Computed values

monoclinic hafnium oxide, hydrogen interstitial defect, N↑ − N↓ equivalent to 1 μB at q = 0 and 0 μB at q = -1 | HISS (remark: one charge is never the lowest (negative U); such values missed their lab check) | energy released on relaxing charge state 0 from the equilibrium geometry of charge state -1 to its own 1.87 eV | energy released on relaxing charge state -1 from the equilibrium geometry of charge state 0 to its own 2.13 eV